DFT results

Calculations on F at the C position neighboring P at the C position (F_C–P_C) in 4H-carborundum (in its lowest form at each charge) with DFT-r2SCAN (remark: not checked against measurements) yield a lowest principal elastic dipole moment at charge +2 and E_F = E_v (positive sign: defect expands the lattice) of 9.1 eV, a middle eigenvalue of the elastic dipole tensor, charge state +2, E_F at the valence band maximum (positive for lattice expansion) of 19.4 eV and a maximum principal elastic dipole, charge +2, E_F − E_VBM = 0 (positive for expansion) of 37.1 eV.
Calculations on F at the O position neighboring Ti at the Hf position (F_O–Ti_Hf) in m-hafnium(IV) oxide (in its lowest form at each charge) with DFT-r2SCAN (remark: the supercell may bias an open shell's anisotropy; not checked against measurements) yield a lowest principal elastic dipole moment at charge -1 and E_F = E_v (positive sign: defect expands the lattice) of -1.5 eV, a middle eigenvalue of the elastic dipole tensor, charge state -1, E_F at the valence band maximum (positive for lattice expansion) of 1.4 eV and a maximum principal elastic dipole, charge -1, E_F − E_VBM = 0 (positive for expansion) of 6.7 eV.